{"compound": "HfSeTe", "system": "free-standing 2D crystal", "method": "PBE", "average in-plane Young's modulus Y2D [N/m]": 53.78}
{"compound": "GdFeB4", "space_group": "Pbam", "method": "PBE+U", "volume [Å³ per atom]": 9.7}
{"compound": "InBP2", "space_group": "P3m1", "system": "+1% uniaxial strain along [0001]", "method": "r2SCAN", "N(E) within ~0.2 eV of EF [states/eV per atom]": 0.060, "E_strained − E_unstrained [meV atom⁻¹]": 1.473, "axial stress under uniaxial loading (tensile positive) [GPa]": 2.486}
{"compound": "monoclinic Ga5AlP4As2", "space_group": "Cm, #8", "method": "MACE-MPA-0 (machine-learned potential)", "volume [Å³ per atom]": 21.7}
{"compound": "orthorhombic Ta2NbAl6", "space_group": "C222, #21", "method": "rSCAN", "N(E) within ~0.2 eV of EF [states/eV per atom]": 0.626}
{"compound": "monoclinic PtHgSe2", "space_group": "C2/m, #12", "method": "PBE", "remark": "doubtful", "calculated minimum direct band gap [eV]": 1.072}
{"compound": "WMo3O12", "system": "free-standing 2D crystal, +1% in-plane uniaxial strain perpendicular to the shortest lattice vector", "method": "r2SCAN", "remark": "doubtful", "ionization potential (IP) [eV]": 8.33}
{"compound": "tetragonal SnSiGe2", "space_group": "P-4m2, #115", "system": "(001) biaxial strain, ε = +1%", "method": "PBE", "εzz (z normal to the (001) plane) [%]": -0.798}
{"compound": "galena (lead(II) sulfide)", "system": "pressurized to 4 GPa", "method": "PBEsol", "unit-cell edge length a [Å]": 5.788, "ρ_calc [g/cc]": 8.196, "average distance from each atom to its closest neighbor [Å]": 2.894, "⟨dNN⟩ (S site, 6-fold coordination) [Å]": 2.894, "experimental value": "PbS (FCC, Fm-3m) at ambient pressure: a = 5.9 Å; PbS (cubic, Fm-3m) at ambient pressure: density = 7500 kg/m³ (299 K)"}
{"compound": "BaCaHf2O6", "space_group": "P4/mmm", "system": "on the lattice of SrCaHf2O6", "method": "PBE", "average distance from each atom to its closest neighbor [Å]": 2.234, "⟨dNN⟩ (Ba site, 12-fold coordination) [Å]": 2.940}
{"compound": "HfSnO4", "space_group": "Cmmm", "system": "+1.6% biaxial strain in the (100) plane", "method": "PBE0@PBE", "calculated minimum direct band gap [eV]": 4.466}
{"compound": "SnGe2Si2", "space_group": "Cm", "system": "-3% biaxial strain in the (100) plane", "method": "PBEsol", "first-shell Ge bond distance (max.) [Å]": 2.593, "εzz (z normal to the (100) plane) [%]": 1.861}